Simulation summary

1. c-boron monophosphide, W substitutional on B, 1×10²⁰ cm⁻³ of defects in the -1 charge state, neglecting phonon-carrier scattering: r2SCAN + T-matrix and Boltzmann transport (remark: this method missed its lab check on dopants that give free carriers) mode-averaged phonon-defect scattering rate at ν = 1.5 THz 1.8 ns⁻¹, mode-averaged phonon-defect scattering rate at ν = 2 THz 8.9 ns⁻¹, mode-averaged phonon-defect scattering rate at ν = 3 THz 600 ns⁻¹, mode-averaged phonon-defect scattering rate at ν = 4 THz 190 ns⁻¹, mode-averaged phonon-defect scattering rate at ν = 6 THz 83 ns⁻¹, mode-averaged phonon-defect scattering rate at ν = 8 THz 160 ns⁻¹